Simulation summary

r2SCAN meta-GGA predicts that TiCoH3 (Cmcm) has a mass density of 5.33 g/cm3, a decomposition energy (negative if stable) of 20 meV per atom, a cohesion energy of 3.59 eV atom⁻¹ and a DOS at the Fermi level of 0.30 per eV per atom.
r2SCAN meta-GGA predicts that Ba2Sc2Te5 (C2/m) has a mass density of 5.33 g/cm3, a decomposition energy (negative if stable) of 80 meV per atom and a cohesion energy of 4.29 eV atom⁻¹.
r2SCAN+rVV10 predicts that LuVBi2 (P2_1/m) has a mass density of 9.95 g/cm3, a decomposition energy (negative if stable) of 62 meV per atom, a cohesion energy of 4.07 eV atom⁻¹ and a DOS at the Fermi level of 0.31 per eV per atom.
r2SCAN+rVV10 predicts that UReO6 (P2_1) has a mass density of 8.16 g/cm3, a decomposition energy (negative if stable) of 24 meV per atom, a cohesion energy of 6.37 eV atom⁻¹ and a DOS at the Fermi level of 0.16 per eV per atom.
r2SCAN meta-GGA predicts that Zr3MoN5 (Cmcm) has a mass density of 6.88 g/cm3, a decomposition energy (negative if stable) of 54 meV per atom, a cohesion energy of 6.66 eV atom⁻¹ and a DOS at the Fermi level of 0.02 per eV per atom.
r2SCAN+U gives Ni2VO4 (I4_1/amd) a mass density of 5.43 g/cm3 and a decomposition energy (negative if stable) of 22 meV per atom.
r2SCAN meta-GGA predicts that YPt2In (Fm-3m) has a mass density of 12.76 g/cm3, a decomposition energy (negative if stable) of 85 meV per atom, a cohesion energy of 5.46 eV atom⁻¹ and a DOS at the Fermi level of 0.42 per eV per atom.
r2SCAN+rVV10 gives AgTaSb2S6 (P2_1) a mass density of 5.17 g/cm3, a decomposition energy (negative if stable) of 20 meV per atom and a cohesion energy of 4.10 eV atom⁻¹.